Crystal; Symmetry; Functional; Result
NaLaSi2O6; P4/mmm; DFT-PBEsol; "Voigt–Reuss–Hill shear modulus 138.6 GPa; VRH-averaged elastic modulus E 345.6 GPa; second-order elastic constant C11 368.3 GPa; second-order elastic constant C12 159.6 GPa; second-order elastic constant C13 174.7 GPa"
Mo3Pt12Al; P4/mmm; PET-OMat-S (machine-learned potential); "Voigt–Reuss–Hill shear modulus 88.79 GPa; VRH-averaged elastic modulus E 236.8 GPa; second-order elastic constant C11 328.7 GPa; second-order elastic constant C12 192.7 GPa; second-order elastic constant C13 190.1 GPa; second-order elastic constant C33 327.2 GPa"